First-principles data

According to DFT (r2SCAN), an In atom (neighbours O at 2.12, 2.13, 2.15, 2.19, 2.29 and 2.37 Å; nearest metal Ga at 3.08 Å; 3.29 Å from the defect) at interstitial H (charge 0; as H on metal; nearest metals Zn at 1.7 Å, Zn at 2.0 Å, Ga at 2.7 Å, Zn at 2.9 Å and In at 3.2 Å) in a-InGaZnO4 (remark: a learned potential made the glass; this method's Ga and In couplings were 30 to 70% too small in two measured radicals; the isotropic part lacks core polarization; this form is never the stable one in HSE06) has an isotropic hyperfine interaction with the indium-115 nucleus of -26.0 MHz, a smallest-magnitude principal value of the ¹¹⁵In hyperfine tensor of -24.8 MHz, a principal ¹¹⁵In hyperfine coupling constant of intermediate magnitude of -26.1 MHz and a ¹¹⁵In hyperfine coupling tensor principal component (largest in magnitude) of -27.0 MHz.